compound; system; theory; remark; O 1s binding energy shift in the initial-state approximation, relative to the O mean in the pristine film [eV]; defect-induced initial-state shift in the O 1s binding energy of the same atom [eV]
amorphous mixed oxide of indium, gallium and zinc in the atomic proportions 1:1:4; "O atom (bonded to 1 In and 3 Zn; 3.48 Å from the defect) at interstitial H (charge -1; as H on metal; nearest metals Ga at 1.6 Å, Zn at 2.6 Å, Zn at 2.9 Å, Zn at 3.0 Å and Zn at 3.0 Å)"; r2SCAN; "not checked against measurements; a learned potential made the glass; usually not the lowest form at this charge; without the cell's charged background, about 0.2 eV higher per unit of positive charge; with the core hole its sign may differ"; -0.24; -0.01
non-crystalline InGaZnO4 formed by cooling at 270 kelvin per picosecond; "O atom (bonded to 1 In, 2 Ga and 1 Zn; 3.79 Å from the defect) at an O vacancy (charge +2; the missing O was bonded to 2 In and 1 Ga; nearest metals Ga at 2.1 Å, In at 2.4 Å, In at 2.8 Å, Ga at 3.5 Å and In at 3.8 Å)"; r2SCAN; "not checked against measurements; a learned potential made the glass; includes a lasting rearrangement of the glass; without the cell's charged background, about 0.2 eV higher per unit of positive charge; with the core hole its sign may differ"; 0.10; -0.08
a-In-Ga-O (cation ratio In:Ga = 1:5); "O atom (bonded to 1 In and 2 Ga; 2.64 Å from the defect) at interstitial H (charge -1; as H on metal; nearest metals Ga at 1.7 Å, In at 2.3 Å, Ga at 2.5 Å, In at 2.8 Å and In at 3.1 Å)"; r2SCAN; "not checked against measurements; a learned potential made the glass; usually not the lowest form at this charge; without the cell's charged background, about 0.2 eV higher per unit of positive charge; with the core hole its sign may differ"; -0.03; -0.26
amorphous In-Ga-Zn oxide (In:Ga:Zn = 4:2:3); "O atom (bonded to 1 In, 1 Ga and 2 Zn; 2.85 Å from the defect) at an O vacancy (charge 0; the missing O was bonded to 1 In and 2 Ga; nearest metals Ga at 1.5 Å, In at 1.7 Å, Ga at 2.9 Å, In at 3.0 Å and Zn at 3.2 Å)"; r2SCAN; "not checked against measurements; a learned potential made the glass; with the core hole its sign may differ"; -0.10; 0.04
a-In-Zn-O (cation ratio In:Zn = 1:3); "O atom (bonded to 2 In and 2 Zn; 3.54 Å from the defect) at an O vacancy holding one H (charge +1; as H on metal; the missing O was bonded to 1 In and 3 Zn; nearest metals Zn at 1.9 Å, Zn at 1.9 Å, Zn at 2.5 Å, In at 2.7 Å and In at 3.3 Å)"; r2SCAN; "not checked against measurements; a learned potential made the glass; the structure isn't a minimum in HSE06; without the cell's charged background, about 0.2 eV higher per unit of positive charge; with the core hole its sign may differ"; 0.46; 0.14
amorphous mixed oxide of indium, gallium and zinc in the atomic proportions 1:3:2; "O atom (bonded to 1 In and 2 Ga; 2.48 Å from the defect) at an O vacancy holding one H (charge -1; as H on metal; the missing O was bonded to 1 In, 1 Ga and 2 Zn; nearest metals Zn at 1.4 Å, Ga at 1.6 Å, Zn at 2.3 Å, In at 2.4 Å and Ga at 3.4 Å)"; r2SCAN; "not checked against measurements; a learned potential made the glass; it may ionize in a larger cell; metals trap two of the electrons, and in HSE06 such forms are almost never as stable as charge +1; without the cell's charged background, about 0.2 eV higher per unit of positive charge; with the core hole its sign may differ"; -0.28; -0.35
a-In-Ga-O (cation ratio In:Ga = 1:1); "O atom (bonded to 2 In and 1 Ga; 3.38 Å from the defect) at interstitial H (charge -1; as a hydroxyl; nearest metals In at 2.7 Å, In at 2.7 Å, Ga at 2.9 Å, In at 3.0 Å and In at 3.0 Å)"; r2SCAN; "not checked against measurements; a learned potential made the glass; metals trap two of the electrons, and in HSE06 such forms are almost never as stable as charge +1; without the cell's charged background, about 0.2 eV higher per unit of positive charge; with the core hole its sign may differ"; -0.07; 0.04
amorphous mixed oxide of indium, gallium and zinc in the atomic proportions 3:1:2; "O atom (bonded to 2 In and 1 Ga; 2.60 Å from the defect) at an O vacancy (charge 0; the missing O was bonded to 2 In, 1 Ga and 1 Zn; nearest metals In at 1.5 Å, In at 1.7 Å, Ga at 2.3 Å, Zn at 2.9 Å and Ga at 3.4 Å)"; r2SCAN; "not checked against measurements; a learned potential made the glass; includes a lasting rearrangement of the glass; with the core hole its sign may differ"; 0.50; 0.27
amorphous mixed oxide of indium, gallium and zinc in the atomic proportions 1:4:1; "O atom (bonded to 1 In, 1 Ga and 1 Zn; to 1 In, 1 Ga and 2 Zn without the defect; 2.93 Å from the defect) at an O vacancy holding one H (charge +1; as H on metal; the missing O was bonded to 3 Ga; nearest metals Ga at 1.8 Å, Ga at 2.0 Å, Ga at 2.1 Å, Ga at 2.8 Å and Ga at 3.4 Å)"; r2SCAN; "not checked against measurements; a learned potential made the glass; without the cell's charged background, about 0.2 eV higher per unit of positive charge; with the core hole its sign may differ"; -0.68; -0.53
a-In-Ga-O (cation ratio In:Ga = 2:1); "O atom (bonded to 3 In and 1 Ga; 3.39 Å from the defect) at an O vacancy holding two H (charge 0; as two H on metals; the missing O was bonded to 4 In; nearest metals In at 2.1 Å, In at 2.2 Å, In at 2.6 Å, In at 2.6 Å and In at 3.5 Å)"; r2SCAN; "not checked against measurements; a learned potential made the glass; with the core hole its sign may differ"; 0.30; 0.43
amorphous In-Ga-Zn oxide (In:Ga:Zn = 3:1:1); "O atom (bonded to 3 In and 1 Ga; 2.98 Å from the defect) at an O vacancy holding two H (charge 0; as two H on metals; the missing O was bonded to 2 In and 2 Zn; nearest metals Zn at 1.9 Å, In at 2.2 Å, Zn at 2.5 Å, In at 2.5 Å and Zn at 3.0 Å)"; r2SCAN; "not checked against measurements; a learned potential made the glass; with the core hole its sign may differ"; 0.18; 0.04
amorphous Ga2O3; "O atom (bonded to 4 Ga; 2.29 Å from the defect) at interstitial H (charge -1; as a hydroxyl; nearest metals Ga at 2.4 Å, Ga at 2.5 Å, Ga at 2.5 Å, Ga at 2.6 Å and Ga at 2.9 Å)"; r2SCAN; "not checked against measurements; a learned potential made the glass; metals trap two of the electrons, and in HSE06 such forms are almost never as stable as charge +1; without the cell's charged background, about 0.2 eV higher per unit of positive charge; with the core hole its sign may differ"; 0.24; 0.02
amorphous mixed oxide of indium, gallium and zinc in the atomic proportions 1:1:2; "O atom (bonded to 1 Ga and 3 Zn; to 1 Ga and 2 Zn without the defect; 2.60 Å from the defect) at interstitial H (charge -1; as H on metal; nearest metals Zn at 1.7 Å, In at 1.9 Å, Ga at 2.9 Å, Zn at 3.4 Å and Zn at 3.5 Å)"; r2SCAN; "not checked against measurements; a learned potential made the glass; usually not the lowest form at this charge; without the cell's charged background, about 0.2 eV higher per unit of positive charge; with the core hole its sign may differ"; 0.49; 0.57
amorphous In-Zn oxide (In:Zn = 1:5); "O atom (bonded to 4 Zn; 2.68 Å from the defect) at an O vacancy holding two H (charge 0; as two H on metals; the missing O was bonded to 1 In and 3 Zn; nearest metals Zn at 2.0 Å, Zn at 2.1 Å, In at 2.4 Å, Zn at 2.6 Å and Zn at 2.6 Å)"; r2SCAN; "not checked against measurements; a learned potential made the glass; with the core hole its sign may differ"; -0.37; 0.03
a-Ga-Zn-O (cation ratio Ga:Zn = 1:1); "O atom (bonded to 2 Ga and 1 Zn; 2.97 Å from the defect) at an O vacancy holding one H (charge -1; as H on metal; the missing O was bonded to 2 Ga and 2 Zn; nearest metals Zn at 1.9 Å, Ga at 2.1 Å, Ga at 2.1 Å, Zn at 2.2 Å and Zn at 3.2 Å)"; r2SCAN; "not checked against measurements; a learned potential made the glass; metals trap two of the electrons, and in HSE06 such forms are almost never as stable as charge +1; without the cell's charged background, about 0.2 eV higher per unit of positive charge; with the core hole its sign may differ"; -0.46; -0.51
amorphous mixed oxide of indium, gallium and zinc in the atomic proportions 1:2:1; "O atom (bonded to 3 In; 3.04 Å from the defect) at interstitial H (charge -1; as a hydroxyl; nearest metals Ga at 2.3 Å, In at 2.4 Å, Ga at 2.6 Å, Zn at 2.6 Å and In at 2.6 Å)"; r2SCAN; "not checked against measurements; a learned potential made the glass; metals trap two of the electrons, and in HSE06 such forms are almost never as stable as charge +1; includes a lasting rearrangement of the glass; without the cell's charged background, about 0.2 eV higher per unit of positive charge; with the core hole its sign may differ"; -0.54; 0.10
amorphous mixed oxide of indium, gallium and zinc in the atomic proportions 2:3:1; "O atom (bonded to 2 In and 1 Ga; to 3 In and 1 Ga without the defect; 2.12 Å from the defect) at an O vacancy holding two H (charge +2; as one H on metal and a hydroxyl; the missing O was bonded to 1 In and 2 Ga; nearest metals Ga at 2.0 Å, In at 2.0 Å, Ga at 2.5 Å, Zn at 3.5 Å and Ga at 3.5 Å)"; r2SCAN; "not checked against measurements; a learned potential made the glass; without the cell's charged background, about 0.2 eV higher per unit of positive charge; with the core hole its sign may differ"; 0.19; 0.13